Computed values

Task: estimate the PET-OMat-S (machine-learned potential) result for ordered CaAl$_{1.5}$Ga$_{2.5}$ (space group #38) (+2% (010) biaxial strain).
Answer: cell volume per atom 21.6 Å^3/atom

Task: estimate the r2SCAN+D3(BJ) result for In2GaAlSb4 (space group P3m1).
Answer: lowest optical phonon frequency at Γ (imaginary shown as negative) 28.07 cm-1

Q: What does r²SCAN give for potassium fluoroselenite (KSeO$_2$F) (space group #11)?
A: The calculated band gap is 3.75 eV.

Task: estimate the SCAN result for La$_2$FeCoO$_6$ (space group #148) (uniaxial strain ε = -2.25% along [0001]).
Answer: maximum atom-resolved spin moment 3.963 μB

Task: estimate the PBEsol result for Cu$_6$InSn (space group #187).
Answer: cell volume per atom 13.7 Å^3/atom

Task: estimate the r²SCAN result for Li2MgNi3H9 (space group P-3m1).
Answer: DOS within ~0.4 eV of E$_F$ 0.133 states/eV per atom

Task: estimate the LAK result for YGa$_3$ (space group #221).
Answer: DOS within ~0.2 eV of E$_F$ 0.387 states/eV per atom and ⟨v$_F$⟩ 7.776 10⁵ m/s

Task: estimate the PBEsol result for Sr$_4$AuZn$_3$ (space group #25) (-2% (001) biaxial strain).
Answer: cell volume per atom 29.2 Å^3/atom

Q: What does HSE06+D3 give for C$_6$H$_3$Cl$_3$ (space group #15) (at 2 GPa)?
A: The longest center-to-vertex distance in the H coordination polyhedron is 1.080 Å and the volume change is -14.43 %.

Task: estimate the PBEsol+DMFT result for FeBr2 (space group C2/m) (on the lattice of MnBr2).
Answer: largest persistent d-electron local moment in the paramagnet 3.890 μB and maximum short-time (τ = 0) d-shell moment 3.905 μB

Q: What does r²SCAN give for SmScSi (space group #139)?
A: The total magnetic moment per atom is 2.05 μ_B/atom.

Q: What does r²SCAN give for IrPt2PdSi4 (space group Pm)?
A: The cell volume per atom is 14.8 Å^3/atom.